Calculated properties

When a neutral Co vacancy (next to 1 P, 3 Sb and 4 Zr) in Zr2Co2PSb (R3m) (24-atom cell) is calculated with PBE, the mean outward relaxation of the nearest neighbours around the defect is -0.038 Å and the greatest distance moved by any host atom is 0.170 Å.
We ran PBE+D3(BJ) on a neutral S monovacancy (site 3 of 3) in Mo2S3Se (No. 164) (36 atoms/cell) and found that its mean outward relaxation of the nearest neighbours around the defect is -0.004 Å and its greatest distance moved by any host atom is 0.077 Å.
We ran PBEsol on a neutral Se vacancy (site 1 of 4) in Hg2Al3InSe8 (C2) (28-atom cell) and found that its mean outward relaxation of the nearest neighbours around the defect is -0.275 Å and its greatest distance moved by any host atom is 1.488 Å.
We ran r²SCAN on a neutral As vacancy in BiAs (R3m) (32-atom cell) and found that its mean outward relaxation of the nearest neighbours around the defect is -0.152 Å and its greatest distance moved by any host atom is 0.153 Å.
We ran PBEsol on a neutral As monovacancy (next to 6 Ir and 3 Sc) in scandium iridium arsenide ScIrAs (No. 157) (27 atoms/cell) and found that its mean outward relaxation of the nearest neighbours around the defect is -0.157 Å and its greatest distance moved by any host atom is 0.490 Å.
When a neutral La monovacancy in potassium lanthanum titanium oxide KLaTi2O6 (No. 123) (40 atoms/cell) is calculated with LDA, the mean outward relaxation of the nearest neighbours around the defect is 0.105 Å and the greatest distance moved by any host atom is 0.127 Å.
We ran PBEsol on neutral Si on the Ti site in titanium niobium tantalum silicide TiNb2TaSi4 (No. 25) (32 atoms/cell) and found that its mean outward relaxation of the nearest neighbours around the defect is -0.006 Å and its greatest distance moved by any host atom is 0.208 Å.
We ran PBE on a neutral Cu vacancy in Cu (No. 225) (27 atoms/cell) and found that its mean outward relaxation of the nearest neighbours around the defect is -0.026 Å and its greatest distance moved by any host atom is 0.026 Å.
When neutral Cu on the Hg site in stannite Cu2HgSiTe4 (No. 121) (32 atoms/cell) is calculated with PBE, the mean outward relaxation of the nearest neighbours around the defect is -0.212 Å and the greatest distance moved by any host atom is 0.215 Å.
When a neutral Te monovacancy (next to 4 Cd) in cadmium manganese telluride Cd4MnTe5 (No. 82) (30 atoms/cell) is calculated with PBEsol, the mean outward relaxation of the nearest neighbours around the defect is -0.408 Å and the greatest distance moved by any host atom is 0.853 Å.
We ran PBEsol on a neutral O vacancy in GaAlO3 (R-3) (40-atom cell) and found that its mean outward relaxation of the nearest neighbours around the defect is -0.072 Å and its greatest distance moved by any host atom is 0.494 Å.
When a neutral Hf monovacancy (site 2 of 3) in Hf3S5Se (No. 156) (36 atoms/cell) is calculated with r2SCAN+D3(BJ), the mean outward relaxation of the nearest neighbours around the defect is 0.003 Å and the greatest distance moved by any host atom is 0.041 Å.
We ran PBEsol on a neutral Ta monovacancy in barium aluminum tantalum oxide Ba2AlTaO6 (No. 123) (40 atoms/cell) and found that its mean outward relaxation of the nearest neighbours around the defect is 0.211 Å and its greatest distance moved by any host atom is 0.448 Å.
When neutral Al on the Cu site (next to 4 Al, 3 Cu, 1 Pd and 2 Sn) in intermetallic PdCu4Al4Sn (No. 8) (30 atoms/cell) is calculated with PBEsol, the mean outward relaxation of the nearest neighbours around the defect is 0.045 Å and the greatest distance moved by any host atom is 0.141 Å.
When a neutral Hf monovacancy (site 2 of 3) in Hf5CN4 (No. 166) (30 atoms/cell) is calculated with PBEsol, the mean outward relaxation of the nearest neighbours around the defect is 0.071 Å and the greatest distance moved by any host atom is 0.072 Å.
When neutral Ta on the Zn site (14-fold site) in intermetallic Ta4Zn5 (No. 139) (27 atoms/cell) is calculated with PBE, the mean outward relaxation of the nearest neighbours around the defect is 0.009 Å and the greatest distance moved by any host atom is 0.188 Å.
When a neutral O vacancy (site 2 of 3) in Sn3GeO8 (Immm) (24-atom cell) is calculated with PBE, the mean outward relaxation of the nearest neighbours around the defect is -0.013 Å and the greatest distance moved by any host atom is 0.193 Å.
We ran PBE on a neutral C vacancy in AgFeC2O6 (R-3) (30-atom cell) (remark: not the ground state) and found that its mean outward relaxation of the nearest neighbours around the defect is 0.353 Å and its greatest distance moved by any host atom is 0.468 Å.
When a neutral O monovacancy (next to 3 Ti) in hafnium titanium oxide HfTiO4 (No. 8) (36 atoms/cell) is calculated with PBE, the mean outward relaxation of the nearest neighbours around the defect is 0.193 Å and the greatest distance moved by any host atom is 0.241 Å.
When a neutral Nb vacancy in TaNbC2 (P-6m2) (32-atom cell) is calculated with PBEsol, the mean outward relaxation of the nearest neighbours around the defect is 0.034 Å and the greatest distance moved by any host atom is 0.097 Å.
When a neutral Nb monovacancy in intermetallic NbMo2 (No. 164) (27 atoms/cell) is calculated with r²SCAN, the mean outward relaxation of the nearest neighbours around the defect is -0.051 Å and the greatest distance moved by any host atom is 0.106 Å.
When a neutral Si-on-Ge antisite (next to 3 Ge and 1 Si) in Ge3Si (R3m) (28-atom cell) is calculated with PBEsol, the mean outward relaxation of the nearest neighbours around the defect is -0.040 Å and the greatest distance moved by any host atom is 0.041 Å.
We ran r²SCAN on a neutral S monovacancy (next to 3 Mg and 1 Zn) in MgZn3S2Se2 (No. 156) (32 atoms/cell) and found that its mean outward relaxation of the nearest neighbours around the defect is -0.243 Å and its greatest distance moved by any host atom is 0.609 Å.
We ran r²SCAN on a neutral O monovacancy (4-fold site) in hafnium zirconium titanium oxide Hf2ZrTiO8 (No. 121) (24 atoms/cell) (remark: doubtful: the result may have an error that comes from the set-up or the analysis) and found that its mean outward relaxation of the nearest neighbours around the defect is -0.154 Å.